Simulation summary

We ran HSE06 on a Vac_In center in spinel AgIn₅S₈ (site 4c at 0.25 0.25 0.25) (remark: further charges may be stable) and found that its transition level ε(1+/3-) measured from the VBM is 0.70 eV and its transition level ε(1+/3-) measured down from the CBM is 0.25 eV. We ran HSE06 on a nearest-neighbor P_Si–N_C pair in 4H-carborundum and found that its transition level ε(2+/0) measured from the VBM is 2.02 eV and its transition level ε(2+/0) measured down from the CBM is 1.12 eV. When a Vac_S center in ordered ZnTe₀.₈S₀.₂ in Imm2, no. 44 is calculated with DD-RSH-CAM, the transition level ε(2+/0) measured from the VBM is 0.77 eV and the transition level ε(2+/0) measured down from the CBM is 1.59 eV. When interstitial H in CdAlSbS in R3m is calculated with r2SCAN+rVV10 with HSE06 band edges, the transition level ε(1+/1-) measured from the VBM is 0.58 eV and the transition level ε(1+/1-) measured down from the CBM is 0.46 eV. When an As_In center in ordered InAs₀.₇₅P₀.₂₅ in Pmm2, no. 25 (site 1a at 0 0 0) is calculated with r2SCAN+rVV10 with HSE06 band edges (remark: further charges may be stable), the transition level ε(2+/1+) measured from the VBM is 0.34 eV and the transition level ε(2+/1+) measured down from the CBM is 0.30 eV. When interstitial Ca in SrCa8As6 in R-3 is calculated with HSE06 (remark: further charges may be stable), the transition level ε(2+/1+) measured from the VBM is 1.81 eV, the transition level ε(2+/1+) measured down from the CBM is 0.24 eV, the transition level ε(1+/0) measured from the VBM is 1.99 eV and the transition level ε(1+/0) measured down from the CBM is 0.06 eV. We ran HSE06 on a Srᵢ center in strontium tellurate in Pbcn, no. 60 (remark: further charges may be stable) and found that its transition level ε(2+/0) measured from the VBM is 3.18 eV and its transition level ε(2+/0) measured down from the CBM is 1.14 eV. When a Vac_Pb center in dicalcium plumbide in Pnma, no. 62 is calculated with r2SCAN with HSE06 band edges, the transition level ε(1+/0) measured from the VBM is 0.21 eV and the transition level ε(1+/0) measured down from the CBM is 0.15 eV.